First-principles data

Q: What does hybrid DFT (HSE06) give for an oxygen–zirconium divacancy (VO–VZr) in monoclinic zirconium dioxide (charge -3, spin 1/2, on the O site with 3 Zr at a mean 2.09 Å, about C1 symmetry, nucleus: Zr with 7 O at 2.06 to 2.28 Å, 3.39 Å from the atom with the most spin) (remark: hardly checked against measurements for such a metal; the orbital term is left out, and may be large; the isotropic part lacks core polarization)?
A: The anisotropic component (A∥ − A_iso)/2 of the ⁹¹Zr hyperfine tensor is 0.58 MHz.

Q: What does PBEsol on HSE06 geometries give for the vacancy–H complex (V_{O}–Hᵢ) in monoclinic HfZrO₄ (HZO) in Pc (polar orthorhombic phase, Hf and Zr in alternate (001) planes, charge -2, spin 1/2, on the O site with 1 Hf and 2 Zr at a mean 2.11 Å, about C1 symmetry, nucleus: Zr with 1 H at 1.99 Å and 6 O at 2.12 to 2.48 Å, with the most spin) (remark: hardly checked against measurements for such a metal; the orbital term is left out, and may be large; the isotropic part lacks core polarization)?
A: The anisotropic component (A∥ − A_iso)/2 of the ⁹¹Zr hyperfine tensor is -14.2 MHz.